Relaxed structures from a DFT study of interstitial Pt in MgZn3Se4 (P-43m)

They can include metastable forms and reference structures, such as a clean host or a free molecule. Learned potentials proposed many of the starting structures, and made any amorphous part.

A periodic cell (Mg6PtSe24Zn18, charge +2), relaxed in r2SCAN:
49
Lattice="-5.7376 -5.7376 5.7376 -5.7376 5.7376 5.7376 -5.7376 0 -11.4751" pbc="T T T"
Se -10.04 -1.521 -7.159
Se -7.007 1.507 -7.136
Zn -8.836 2.771 -5.861
Zn -8.581 -2.909 -5.743
Mg -5.723 -0.218 -5.729
Se -10.044 -4.246 -4.279
Se -12.953 -1.474 -4.257
Se -10.035 1.445 -4.278
Se -7.228 -1.522 -4.25
Zn -11.412 -2.764 -2.902
Zn -8.538 0.052 -2.924
Zn -11.519 2.841 -2.91
Zn -2.771 -0.202 -2.701
Zn -5.603 2.77 -2.618
Se -9.925 -1.391 -1.532
Se -12.961 1.472 -1.512
Se -10.009 4.154 -1.48
Se -7.206 -4.262 -1.449
Se -4.325 -1.496 -1.433
Se -7.191 1.447 -1.421
Zn -8.547 -2.768 -0.054
Mg -11.367 0.109 -0.105
Zn -8.588 2.846 0.035
Mg -5.724 0.007 0.065
Pt -12.115 -2.914 0.663
Se -10.051 -4.231 1.292
Se -7.204 -1.464 1.494
Se -13.021 -0.991 1.512
Se -9.976 1.476 1.498
Se -4.239 1.485 1.53
Se -7.206 4.268 1.459
Zn -5.741 -2.885 2.847
Zn -3.052 -0.219 2.754
Zn -8.588 0.001 2.878
Zn -11.481 2.842 2.856
Zn -5.768 2.87 2.887
Zn -14.601 0.167 3.105
Se -7.257 -4.259 4.232
Se -9.964 -1.451 4.324
Se -7.216 1.48 4.277
Mg -5.772 -5.704 5.725
Mg -5.775 -0.011 5.734
Zn -8.621 2.848 5.744
Zn -8.584 -2.882 5.772
Mg -11.476 0.015 5.758
Se -10.008 1.469 7.216
Se -7.204 4.275 7.189
Zn -8.607 -0.003 8.584
Se -10.044 -1.434 9.982

A periodic cell (Mg6PtSe24Zn18, charge +2), relaxed in r2SCAN:
49
Lattice="-5.7376 -5.7376 5.7376 -5.7376 5.7376 5.7376 -5.7376 0 -11.4751" pbc="T T T"
Zn -8.41 -0.325 -8.471
Se -7.317 1.475 -7.321
Zn -8.644 -2.937 -5.771
Mg -5.855 0.041 -5.801
Zn -8.665 2.859 -5.796
Se -10.028 -4.307 -4.297
Se -7.222 -1.531 -4.342
Se -9.996 1.466 -4.281
Se -12.844 -1.39 -4.23
Zn -8.788 -0.274 -3.057
Zn -11.475 -2.931 -2.918
Zn -5.829 -2.908 -2.853
Zn -11.52 2.824 -2.897
Zn -2.99 0.05 -2.813
Se -7.248 -4.333 -1.496
Se -10.075 -1.555 -1.464
Se -4.308 -1.539 -1.508
Se -12.996 1.457 -1.522
Se -10.134 4.299 -1.507
Se -7.738 1.38 -1.424
Pt -5.778 2.328 -0.721
Zn -8.623 -2.939 -0.071
Mg -11.546 -0.015 -0.077
Mg -5.678 -0.185 0.047
Zn -8.877 2.988 0.111
Se -4.364 1.753 1.253
Se -10.041 -4.303 1.387
Se -13.018 -1.462 1.404
Se -7.258 -1.542 1.451
Se -10.144 1.411 1.495
Se -7.376 4.323 1.511
Zn -11.385 -2.749 2.56
Zn -8.504 0.112 2.668
Zn -5.743 -2.943 2.822
Zn -14.404 -0.034 2.861
Zn -5.853 2.958 2.857
Se -7.214 -4.283 4.242
Se -4.327 -1.518 4.234
Se -7.222 1.433 4.223
Se -4.309 4.261 4.23
Se -9.993 -1.507 4.383
Zn -8.315 -2.765 5.732
Mg -5.709 0.031 5.696
Zn -8.664 2.791 5.679
Mg -5.749 5.728 5.704
Mg -11.571 -0.029 5.777
Se -7.215 4.188 7.098
Se -10.033 1.426 7.165
Zn -8.646 -0.021 8.579

A periodic cell (Mg12PtSe48Zn36), relaxed in r2SCAN:
97
Lattice="5.7376 11.4751 5.7376 5.7376 5.7376 -11.4751 -5.7376 11.4751 -5.7376" pbc="T T T"
Se 1.482 18.703 -15.728
Zn 2.881 11.481 -14.311
Zn -0.015 14.367 -14.319
Zn 2.868 17.25 -14.304
Se 1.469 15.756 -12.935
Se 4.243 24.421 -12.919
Zn 2.862 14.33 -11.484
Mg -0.018 17.213 -11.48
Zn 2.86 20.091 -11.486
Mg 5.732 5.768 -11.434
Mg 5.706 22.991 -11.42
Se 4.271 9.981 -10.039
Se 1.463 12.915 -10.04
Se -1.489 15.744 -10.021
Se 4.281 15.729 -10.04
Se 1.456 18.685 -10.036
Se 7.198 18.663 -9.991
Se 4.248 21.493 -10.014
Se 7.202 24.433 -9.96
Zn 2.855 11.425 -8.65
Zn -0.017 14.32 -8.663
Zn 2.872 17.207 -8.671
Zn 5.761 20.124 -8.655
Zn 5.732 8.615 -8.608
Zn 5.748 14.34 -8.623
Zn 8.597 17.205 -8.601
Zn 0.002 20.077 -8.613
Zn 2.858 22.981 -8.64
Se 4.281 12.867 -7.297
Se 1.475 15.699 -7.301
Se 4.282 18.697 -7.315
Se 1.485 21.515 -7.27
Se 4.263 7.21 -7.215
Se 1.46 9.999 -7.213
Se 7.213 10.014 -7.223
Se -1.464 12.943 -7.216
Se 7.19 15.769 -7.223
Se 10.001 18.671 -7.198
Se 7.208 21.481 -7.205
Se 4.254 24.426 -7.206
Zn 2.848 14.249 -5.857
Mg 5.741 11.476 -5.753
Mg 0.079 17.167 -5.764
Mg 5.689 17.257 -5.761
Zn 2.92 20.095 -5.808
Mg 5.717 22.94 -5.75
Zn 2.872 8.61 -5.748
Mg -0.001 11.475 -5.746
Zn -2.851 14.344 -5.738
Zn 8.564 14.377 -5.741
Zn 8.593 20.062 -5.738
Mg 0.042 5.729 -5.649
Zn -2.875 8.681 -5.603
Pt 2.946 17.401 -4.661
Se 4.429 15.49 -4.488
Se 1.171 19.029 -4.485
Se 4.276 10.009 -4.283
Se 1.473 12.941 -4.287
Se 7.188 12.961 -4.274
Se -1.439 15.752 -4.282
Se 9.992 15.752 -4.264
Se 7.181 18.679 -4.265
Se 4.259 21.475 -4.269
Se 1.498 7.231 -4.243
Se -1.441 10.062 -4.201
Zn 2.877 5.744 -2.857
Zn 2.878 11.474 -2.89
Zn 0.005 14.341 -2.899
Zn -2.86 17.211 -2.895
Zn 8.596 17.224 -2.876
Zn 5.719 20.077 -2.876
Zn 2.868 22.95 -2.87
Zn 0.013 2.85 -2.844
Zn 0.026 8.625 -2.846
Zn 5.777 14.314 -2.778
Zn -0.063 20.189 -2.711
Zn 2.852 17.235 -2.318
Se 1.48 4.261 -1.464
Se -1.449 7.212 -1.465
Se 4.294 7.173 -1.486
Se 1.507 10.009 -1.462
Se -1.45 12.965 -1.456
Se 4.267 12.928 -1.445
Se 7.208 15.768 -1.442
Se 1.496 21.521 -1.396
Se 1.402 15.661 -1.313
Se 4.335 18.78 -1.274
Mg 0.011 5.731 -0.002
Zn 2.914 8.582 -0.014
Mg 5.757 11.437 -0.003
Mg 0.015 11.468 -0.014
Zn 8.595 14.333 0.01
Zn 2.904 14.295 0.082
Se 1.488 7.206 1.449
Se 4.26 10.019 1.483
Se 7.198 12.929 1.471
Se 4.281 15.736 1.51

A periodic cell (Mg6PtSe24Zn18), relaxed in r2SCAN with forces of up to 0.14 eV/Å left:
49
Lattice="-5.7376 -5.7376 5.7376 -5.7376 5.7376 5.7376 -5.7376 0 -11.4751" pbc="T T T"
Se -7.347 1.361 -7.138
Zn -8.576 -2.805 -5.751
Mg -5.659 0.008 -5.798
Zn -8.688 2.859 -5.705
Mg -11.471 -0.131 -5.602
Se -9.814 -4.571 -4.487
Se -7.04 -1.491 -4.279
Se -10.022 1.445 -4.244
Pt -9.624 -2.484 -3.289
Zn -2.871 -0.083 -2.865
Zn -8.552 -0.019 -2.931
Zn -5.69 2.812 -2.897
Zn -11.461 2.857 -2.863
Zn -11.9 -2.886 -2.802
Se -7.16 1.443 -1.5
Se -12.959 1.49 -1.504
Se -9.961 4.218 -1.476
Se -4.235 -1.519 -1.417
Se -9.866 -1.289 -1.212
Zn -8.539 -2.912 0.045
Mg -5.762 -0.059 -0.008
Mg -0.132 -0.053 -0.023
Zn -8.585 2.794 -0.009
Mg -11.576 0.078 0.051
Se -12.901 -1.565 1.442
Se -9.957 -4.323 1.466
Se -7.174 -1.503 1.521
Se -1.51 -1.508 1.504
Se -9.976 1.428 1.497
Se -4.331 1.427 1.47
Se -7.21 4.189 1.492
Zn -2.967 -0.062 2.844
Zn -5.765 -2.913 2.912
Zn -14.255 -0.105 2.875
Zn -8.578 -0.039 2.897
Zn -11.396 2.817 2.916
Zn -5.785 2.784 2.921
Se -10.039 -1.484 4.242
Se -7.278 -4.285 4.28
Se -4.313 -1.502 4.283
Se -12.908 1.422 4.281
Se -4.344 4.228 4.294
Se -7.192 1.375 4.352
Zn -8.723 -2.904 5.72
Mg -11.489 -0.067 5.769
Zn -8.6 2.787 5.775
Se -7.436 -1.452 7.212
Se -10.072 1.452 7.227
Zn -8.731 0.027 8.675

A periodic cell (Mg12PtSe48Zn36, charge +1, net moment 1 μB), relaxed in r2SCAN:
97
Lattice="5.7376 11.4751 5.7376 5.7376 5.7376 -11.4751 -5.7376 11.4751 -5.7376" pbc="T T T"
Se 1.206 18.881 -15.921
Se 4.272 12.906 -12.931
Se 1.41 15.632 -12.884
Se 4.271 24.451 -12.926
Se 4.451 18.879 -12.688
Mg 0.006 17.25 -11.484
Mg 5.717 22.951 -11.475
Mg 5.745 11.469 -11.446
Zn 2.889 14.272 -11.436
Zn 2.824 20.215 -11.353
Se 4.195 10.063 -10.014
Se 1.446 12.929 -9.999
Se 7.195 12.977 -10.006
Se 4.248 15.735 -9.997
Se -1.453 15.756 -10.024
Se 1.47 18.701 -9.997
Se 7.193 18.687 -10.01
Se 7.199 24.391 -10.004
Se 4.272 21.55 -9.932
Zn 0.02 8.633 -8.592
Zn 5.623 8.747 -8.55
Zn 2.821 11.496 -8.573
Zn 8.57 11.559 -8.566
Zn 0.004 14.358 -8.633
Zn 5.736 14.361 -8.589
Zn 2.873 17.231 -8.599
Zn 8.593 17.227 -8.601
Zn 5.726 20.079 -8.598
Zn 8.603 22.925 -8.6
Zn 2.838 22.991 -8.557
Zn 5.691 25.748 -8.622
Se 4.258 7.224 -7.212
Se 1.434 10.04 -7.162
Se 7.191 10.062 -7.178
Se -1.461 12.956 -7.231
Se 4.267 12.951 -7.214
Se 1.476 15.742 -7.222
Se 7.202 15.762 -7.199
Se 4.267 18.684 -7.203
Se 10.007 18.683 -7.201
Se 1.452 21.488 -7.195
Se 7.201 21.469 -7.206
Se 4.251 24.416 -7.167
Zn 2.884 14.347 -5.76
Zn -2.801 14.424 -5.825
Mg 0.055 17.252 -5.779
Zn 2.852 2.881 -5.721
Zn 2.849 8.622 -5.737
Mg -0.054 11.512 -5.686
Mg 5.714 11.511 -5.71
Zn 8.585 14.355 -5.727
Mg 5.734 17.223 -5.731
Zn 2.871 20.096 -5.746
Zn 8.59 20.071 -5.735
Mg 5.733 22.93 -5.738
Se 1.501 7.162 -4.288
Se -1.385 9.803 -4.344
Se 4.258 10.011 -4.269
Se 1.489 12.956 -4.279
Se 7.199 12.959 -4.256
Se 4.271 15.738 -4.286
Se -1.464 15.855 -4.257
Se 1.477 18.697 -4.275
Se 7.199 18.689 -4.263
Se 4.27 21.478 -4.264
Se 9.993 15.736 -4.246
Pt -2.482 13.332 -3.264
Zn 2.912 5.744 -2.881
Zn 5.724 8.62 -2.863
Zn -2.851 10.976 -2.889
Zn 2.876 11.477 -2.87
Zn 5.72 14.344 -2.866
Zn 0.103 14.418 -2.915
Zn 2.889 17.22 -2.912
Zn 8.585 17.222 -2.865
Zn -0.008 20.082 -2.889
Zn 2.869 22.953 -2.886
Zn 0.058 8.493 -2.846
Se 1.471 4.301 -1.489
Se 4.274 7.216 -1.464
Se 1.491 9.969 -1.496
Se 4.261 12.943 -1.466
Se 7.203 15.735 -1.475
Se 1.496 15.787 -1.466
Se 4.3 18.643 -1.507
Se 1.5 21.445 -1.489
Zn 2.861 19.97 -0.055
Zn 2.892 8.61 0.012
Mg 5.729 11.482 0.008
Zn 2.866 14.335 -0.006
Mg 5.737 17.186 -0.003
Mg 0.082 11.358 0.052
Se 4.261 10.024 1.48
Se 7.2 12.945 1.475
Se 4.263 15.732 1.469
Zn 5.736 14.34 2.866
Mg 5.683 11.358 5.654

A periodic cell (Mg12PtSe48Zn36, charge +1, net moment 1 μB), relaxed in r2SCAN:
97
Lattice="5.7376 11.4751 5.7376 5.7376 5.7376 -11.4751 -5.7376 11.4751 -5.7376" pbc="T T T"
Mg 0.013 17.229 -17.177
Se 1.485 18.69 -15.713
Zn 0.005 14.341 -14.329
Zn 2.886 17.22 -14.321
Zn 2.9 22.94 -14.298
Se 1.476 15.744 -12.941
Se 4.278 18.679 -12.899
Se 4.282 24.424 -12.914
Zn 2.844 14.287 -11.529
Mg 0 17.202 -11.481
Zn 2.886 20.113 -11.47
Mg 5.75 22.966 -11.447
Se -1.533 15.759 -10.064
Se 4.277 9.974 -10.038
Se 1.434 12.925 -10.031
Se 4.321 15.636 -10.023
Se 1.466 18.702 -10.024
Se 4.279 21.493 -9.998
Se 7.216 24.429 -9.991
Zn 2.841 11.412 -8.674
Zn -0.167 14.262 -8.721
Zn 2.955 17.403 -8.651
Zn 2.87 5.754 -8.606
Zn 5.738 8.611 -8.597
Zn 5.968 14.311 -8.619
Zn 0.021 20.098 -8.588
Zn 5.773 20.12 -8.609
Zn 2.89 22.954 -8.597
Pt 3.11 15.001 -7.773
Se 4.373 12.871 -7.349
Se 1.029 15.889 -7.278
Se 4.277 7.211 -7.201
Se 1.478 9.996 -7.209
Se 7.198 10.023 -7.185
Se -1.501 12.918 -7.193
Se 7.264 15.76 -7.177
Se 4.309 18.754 -7.177
Se 1.483 21.492 -7.201
Se 7.23 21.489 -7.206
Se 4.266 24.423 -7.2
Mg 0.012 11.471 -5.754
Mg 5.704 17.175 -5.755
Mg 5.718 22.924 -5.761
Mg 0.016 5.755 -5.712
Zn -2.864 8.628 -5.702
Zn 2.884 8.604 -5.732
Mg 5.781 11.488 -5.664
Zn -2.883 14.345 -5.733
Zn 8.648 14.353 -5.697
Zn 2.869 20.124 -5.709
Zn 8.594 20.05 -5.743
Mg -0.119 17.386 -5.545
Zn 2.937 14.315 -5.417
Se 1.478 7.234 -4.254
Se -1.455 10.032 -4.254
Se 4.279 10.012 -4.255
Se 7.186 18.655 -4.286
Se 1.45 12.91 -4.202
Se 7.229 12.973 -4.234
Se -1.47 15.713 -4.227
Se 10.024 15.757 -4.241
Se 1.514 18.725 -4.199
Se 4.275 21.489 -4.246
Se 4.326 15.788 -4.132
Zn 2.856 5.74 -2.87
Zn 0.008 8.63 -2.861
Zn 5.745 20.063 -2.874
Zn 2.847 22.93 -2.859
Zn 2.902 11.461 -2.821
Zn 5.777 14.334 -2.791
Zn 0.008 14.357 -2.799
Zn 2.875 17.247 -2.771
Zn 0.006 20.105 -2.815
Se 1.481 4.264 -1.473
Se -1.45 7.193 -1.49
Se 4.263 7.231 -1.484
Se 7.215 15.773 -1.451
Se 1.464 10.024 -1.441
Se 4.283 12.936 -1.437
Se 1.481 15.747 -1.421
Se 4.288 18.712 -1.421
Se 1.467 21.492 -1.429
Mg 0.005 5.724 -0.011
Zn 2.893 8.638 -0.008
Mg 0.047 11.515 0.036
Mg 5.746 11.461 0.015
Zn 8.569 14.331 -0.019
Zn 2.902 14.352 0.026
Se 1.561 7.153 1.419
Se 4.287 10.002 1.486
Se 7.21 12.929 1.47
Se 1.501 12.955 1.501
Se 4.296 15.744 1.477
Zn 2.919 11.487 2.884
Zn 5.752 14.33 2.865
Zn 2.881 17.206 2.853
Se 4.296 12.944 4.283

A periodic cell (Mg6PtSe24Zn18), relaxed in r2SCAN:
49
Lattice="-5.7376 -5.7376 5.7376 -5.7376 5.7376 5.7376 -5.7376 0 -11.4751" pbc="T T T"
Se -7.205 1.399 -7.257
Se -9.954 -1.447 -7.248
Zn -8.524 -2.875 -5.784
Zn -8.629 2.775 -5.817
Mg -11.449 -0.05 -5.74
Mg -5.774 0.02 -5.679
Se -10.305 -3.929 -4.465
Se -9.993 1.443 -4.284
Se -7.21 -1.483 -4.242
Zn -11.447 2.9 -2.959
Zn -8.606 -0.008 -2.872
Zn -2.878 -0.007 -2.858
Zn -5.763 -2.884 -2.848
Zn -5.691 2.849 -2.765
Zn -11.535 -2.747 -2.698
Se -12.905 1.477 -1.578
Se -4.268 -1.491 -1.469
Se -9.983 -1.397 -1.409
Se -7.219 1.459 -1.446
Se -7.166 -4.182 -1.272
Se -10.081 4.179 -1.329
Mg -17.142 -0.021 -0.037
Mg -5.731 -0.022 -0.005
Mg -11.507 0.074 0.013
Zn -8.638 -2.786 0.119
Zn -8.601 2.805 0.083
Pt -14.194 0.271 1.046
Se -12.783 -1.699 1.272
Se -4.266 1.468 1.429
Se -10.017 -4.267 1.504
Se -7.189 -1.423 1.533
Se -10.019 1.443 1.542
Se -7.221 4.256 1.484
Zn -2.867 -0.022 2.786
Zn -5.736 2.844 2.839
Zn -5.729 -2.86 2.903
Zn -8.596 0.013 2.922
Zn -14.395 0.026 3.383
Se -7.197 -4.297 4.242
Se -4.254 4.222 4.207
Se -9.984 -1.46 4.318
Se -7.177 1.465 4.288
Zn -8.562 -2.909 5.735
Zn -8.593 2.858 5.727
Mg -11.448 -0.016 5.809
Se -7.178 4.279 7.14
Se -7.217 -1.468 7.212
Se -10.006 1.501 7.217
Zn -8.622 -0.004 8.565

A periodic cell (Mg6PtSe24Zn18, charge +3, net moment 1 μB), relaxed in HSE06:
49
Lattice="-5.7376 -5.7376 5.7376 -5.7376 5.7376 5.7376 -5.7376 0 -11.4751" pbc="T T T"
Se -7.227 -1.508 -9.877
Se -7.257 1.482 -7.111
Zn -8.945 -2.748 -5.831
Zn -8.699 2.931 -5.751
Mg -5.781 -0.012 -5.704
Se -10.119 -4.281 -4.254
Se -7.205 -1.682 -4.268
Se -12.971 -1.409 -4.218
Se -10.003 1.498 -4.214
Zn -8.61 0.005 -2.86
Zn -2.822 0.073 -2.888
Zn -11.618 -2.858 -2.825
Zn -11.483 2.856 -2.785
Se -9.937 -1.573 -1.594
Se -7.166 1.493 -1.557
Se -4.147 -1.354 -1.373
Se -10.071 4.204 -1.344
Se -13.015 1.454 -1.198
Mg -11.231 -0.114 -0.137
Zn -8.611 -2.868 -0.033
Mg -0.129 -0.071 0.008
Mg -5.736 0.063 0.005
Zn -8.496 2.878 -0.028
Se -10.016 -4.258 1.422
Se -7.207 -1.479 1.386
Pt -12.915 1.436 1.441
Se -7.203 4.314 1.439
Se -12.944 -1.212 1.471
Se -9.974 1.456 1.451
Se -4.272 1.5 1.48
Zn -5.791 -2.872 2.844
Zn -5.769 2.868 2.841
Zn -11.372 -2.812 2.884
Zn -8.54 -0.071 2.895
Zn -2.899 0.05 2.888
Zn -14.622 -0.089 2.98
Zn -11.157 2.99 2.985
Se -12.885 1.458 4.067
Se -4.423 -1.348 4.22
Se -7.244 1.501 4.246
Se -7.203 -4.231 4.296
Se -9.957 -1.461 4.282
Se -4.369 4.266 4.302
Mg -11.411 -0.02 5.718
Zn -8.596 -2.86 5.778
Mg -5.809 0.094 5.784
Zn -8.575 2.852 5.798
Se -10.014 1.481 7.24
Zn -8.732 -0.069 8.647

A periodic cell (Mg6PtSe24Zn18, charge +2), relaxed in HSE06:
49
Lattice="-5.7376 -5.7376 5.7376 -5.7376 5.7376 5.7376 -5.7376 0 -11.4751" pbc="T T T"
Se -7.273 -1.543 -9.829
Zn -8.664 0.028 -8.531
Se -7.329 1.476 -7.026
Zn -9.055 -2.861 -5.692
Mg -5.792 -0.052 -5.7
Zn -8.723 2.972 -5.661
Mg -11.521 0.069 -5.623
Se -7.214 -1.711 -4.261
Se -10.408 -4.278 -4.211
Se -10.018 1.504 -4.144
Zn -2.828 0.057 -2.94
Zn -11.737 -2.839 -2.753
Zn -8.593 -0.028 -2.843
Zn -11.505 2.859 -2.699
Se -9.998 -1.541 -1.563
Se -7.079 1.484 -1.621
Se -4.142 -1.426 -1.46
Se -10.012 4.222 -1.343
Se -13.03 1.455 -1.151
Zn -8.581 -2.865 -0.104
Mg -5.683 0.025 -0.052
Zn -8.349 2.899 -0.073
Mg -0.254 -0.085 0.019
Mg -11.166 -0.007 -0.029
Se -7.137 -1.519 1.345
Se -9.995 -4.255 1.364
Se -9.662 1.446 1.39
Se -7.108 4.357 1.418
Se -12.95 -1.177 1.483
Pt -12.956 1.439 1.454
Se -4.268 1.477 1.479
Zn -11.332 -2.778 2.818
Zn -11.048 2.846 2.817
Zn -5.775 -2.889 2.85
Zn -8.396 -0.056 2.863
Zn -14.735 0.014 2.896
Zn -5.735 2.881 2.852
Se -12.88 1.461 4.027
Se -9.905 -1.426 4.224
Se -7.253 -4.23 4.265
Se -4.425 -1.401 4.286
Se -7.16 1.498 4.295
Se -4.389 4.294 4.356
Mg -11.379 0.019 5.648
Zn -8.613 -2.843 5.775
Zn -8.574 2.838 5.787
Se -10.009 1.472 7.238
Se -7.298 -1.382 7.291
Zn -8.739 -0.023 8.718

A periodic cell (Mg6PtSe24Zn18, charge +1, net moment 1 μB), relaxed in HSE06 with forces of up to 0.24 eV/Å left:
49
Lattice="-5.7376 -5.7376 5.7376 -5.7376 5.7376 5.7376 -5.7376 0 -11.4751" pbc="T T T"
Se -7.225 1.442 -7.214
Zn -8.542 -2.678 -5.826
Zn -8.657 2.822 -5.787
Mg -5.732 0.043 -5.734
Se -7.166 -1.43 -4.265
Se -10.014 1.452 -4.273
Se -10.328 -4.23 -4.215
Zn -8.571 0.032 -2.886
Zn -2.863 -0.024 -2.882
Zn -11.393 2.925 -2.916
Zn -11.6 -2.681 -2.684
Se -4.266 -1.475 -1.479
Se -9.926 -1.447 -1.455
Se -12.918 1.372 -1.513
Se -7.182 1.498 -1.489
Se -7.158 -4.255 -1.421
Se -10.012 4.253 -1.415
Zn -8.568 -2.869 0.038
Mg -11.346 0.01 0.008
Mg -5.732 -0.01 -0.034
Zn -8.567 2.852 0.027
Pt -14.105 0.622 0.63
Se -12.91 -1.519 1.368
Se -4.272 1.449 1.427
Se -9.99 -4.268 1.46
Se -7.173 -1.453 1.464
Se -9.964 1.475 1.489
Se -7.19 4.27 1.455
Zn -2.87 0.001 2.811
Zn -5.747 2.827 2.826
Zn -11.35 -2.895 2.946
Zn -5.741 -2.886 2.854
Zn -8.566 -0.004 2.869
Zn -11.461 2.857 2.857
Zn -14.246 -0.088 3.066
Se -7.206 -4.286 4.239
Se -4.289 -1.433 4.235
Se -4.295 4.229 4.223
Se -9.966 -1.44 4.293
Se -7.188 1.458 4.267
Zn -8.586 -2.909 5.722
Mg -5.748 0.002 5.736
Zn -8.608 2.846 5.707
Mg -5.793 5.663 5.67
Mg -11.451 -0.008 5.76
Se -7.217 -1.467 7.18
Se -10.009 1.479 7.192
Se -7.211 4.224 7.208
Zn -8.661 -0.035 8.548

A periodic cell (Mg6PtSe24Zn18), relaxed in HSE06 with forces of up to 0.23 eV/Å left:
49
Lattice="-5.7376 -5.7376 5.7376 -5.7376 5.7376 5.7376 -5.7376 0 -11.4751" pbc="T T T"
Zn -8.517 0.08 -8.665
Se -9.911 -1.3 -7.152
Se -7.144 1.484 -7.206
Se -9.966 4.217 -7.2
Zn -8.605 -2.879 -5.749
Mg -5.726 -0.01 -5.745
Mg -11.475 0.073 -5.701
Zn -8.579 2.837 -5.727
Se -9.992 -4.293 -4.305
Se -12.857 -1.485 -4.271
Se -7.214 -1.46 -4.298
Se -12.906 4.278 -4.28
Se -9.993 1.481 -4.24
Zn -11.408 -2.897 -2.88
Zn -5.795 -2.876 -2.877
Zn -8.604 -0.019 -2.875
Zn -2.886 -0.037 -2.947
Zn -11.481 2.872 -2.865
Zn -14.259 -0.068 -2.835
Se -7.245 -4.27 -1.474
Se -9.995 -1.469 -1.462
Se -4.332 -1.481 -1.503
Se -12.929 1.468 -1.461
Se -7.205 1.474 -1.512
Se -10.009 4.279 -1.482
Mg -5.7 0.076 -0.051
Zn -8.64 2.829 -0.051
Zn -8.587 -2.863 0.022
Mg -11.478 -0.017 -0.017
Se -10.014 -4.267 1.44
Se -12.93 -1.471 1.449
Se -7.274 -1.277 1.41
Se -10.069 1.498 1.437
Se -4.266 1.503 1.467
Se -7.218 4.173 1.454
Pt -6.022 -4.724 2.71
Zn -11.469 -2.872 2.84
Zn -14.34 -0.013 2.844
Zn -5.766 -2.374 2.929
Zn -8.678 0.105 2.882
Zn -5.735 2.836 2.897
Se -10.072 -1.411 4.233
Se -7.227 1.491 4.301
Se -7.528 -4.459 4.555
Mg -11.563 -0.001 5.75
Zn -8.618 2.97 5.71
Zn -8.707 -2.679 5.787
Se -9.808 1.252 7.052
Mg -11.435 -0.008 11.409

A periodic cell (Mg6PtSe24Zn18, charge +4), relaxed in HSE06:
49
Lattice="-5.7376 -5.7376 5.7376 -5.7376 5.7376 5.7376 -5.7376 0 -11.4751" pbc="T T T"
Se -7.182 -1.478 -9.92
Se -7.195 1.481 -7.168
Zn -8.866 -2.63 -5.945
Zn -8.685 2.892 -5.821
Mg -5.769 0.02 -5.687
Se -9.826 -4.285 -4.282
Se -7.204 -1.671 -4.263
Se -9.996 1.493 -4.266
Se -12.905 -1.434 -4.243
Zn -8.635 0.04 -2.867
Zn -11.473 2.852 -2.85
Zn -11.526 -2.846 -2.838
Zn -2.803 0.08 -2.84
Zn -5.487 -2.64 -2.632
Se -9.882 -1.584 -1.594
Se -7.228 1.499 -1.514
Se -4.148 -1.297 -1.306
Se -10.137 4.189 -1.338
Se -13.022 1.456 -1.221
Mg -11.296 -0.188 -0.215
Zn -8.631 -2.876 0.026
Mg -5.772 0.094 0.049
Zn -8.597 2.879 -0.015
Se -7.245 -1.46 1.414
Pt -12.914 1.435 1.439
Se -10.02 -4.266 1.475
Se -12.948 -1.23 1.47
Se -10.265 1.455 1.498
Se -4.268 1.52 1.475
Se -7.275 4.281 1.454
Zn -5.791 -2.864 2.842
Zn -2.869 0.071 2.835
Zn -5.795 2.852 2.826
Zn -11.391 -2.846 2.934
Zn -8.617 -0.123 2.941
Zn -14.534 -0.186 3.082
Se -12.883 1.454 4.098
Se -4.425 -1.291 4.157
Se -7.315 1.504 4.202
Se -7.143 -4.239 4.325
Se -9.993 -1.499 4.335
Se -4.35 4.235 4.254
Mg -5.833 0.117 5.728
Mg -5.741 5.673 5.737
Zn -8.565 -2.88 5.779
Mg -11.426 -0.055 5.779
Zn -8.569 2.865 5.799
Se -10.005 1.488 7.239
Zn -8.729 -0.117 8.58

A periodic cell (Mg6PtSe24Zn18, charge -2), relaxed in HSE06:
49
Lattice="-5.7376 -5.7376 5.7376 -5.7376 5.7376 5.7376 -5.7376 0 -11.4751" pbc="T T T"
Zn -8.58 -0.022 -8.573
Se -9.989 -1.489 -7.171
Se -7.286 1.503 -7.126
Mg -5.756 -0.009 -5.776
Zn -8.607 -3.093 -5.738
Mg -11.45 -0.005 -5.707
Zn -8.596 3.138 -5.744
Se -9.924 1.508 -4.355
Se -7.22 -1.49 -4.311
Se -4.188 1.356 -4.28
Se -10.247 -4.004 -4.068
Zn -11.307 3.066 -3.07
Zn -5.741 -2.861 -2.903
Zn -2.772 -0.054 -2.855
Zn -8.63 -0.019 -2.911
Zn -11.65 -2.655 -2.668
Zn -5.559 2.653 -2.698
Zn -14.406 0.067 -2.613
Se -12.711 1.718 -1.673
Se -9.93 4.406 -1.556
Se -7.195 -4.262 -1.501
Se -4.233 -1.504 -1.487
Se -10.033 -1.339 -1.356
Se -7.212 1.357 -1.408
Zn -8.694 2.859 -0.109
Zn -8.634 -2.88 -0.042
Mg -5.736 -0.12 0
Pt -14.347 -0.008 -0.001
Mg -11.708 0.049 0.03
Mg -16.983 0.055 -0.023
Se -1.44 -1.348 1.353
Se -4.257 1.36 1.404
Se -10.049 1.455 1.426
Se -7.25 4.214 1.352
Se -7.241 -1.506 1.483
Se -12.664 -1.679 1.687
Zn -14.282 0.069 2.596
Zn -5.905 2.661 2.692
Zn -8.699 -0.051 2.847
Zn -5.733 -2.86 2.897
Se -4.542 4.072 4.05
Se -7.161 -4.285 4.304
Se -7.279 1.359 4.271
Se -9.958 -1.523 4.379
Mg -11.474 0.012 5.733
Zn -8.514 -2.879 5.836
Zn -8.576 2.856 5.77
Se -10.019 1.478 7.23
Se -7.283 -1.325 7.279
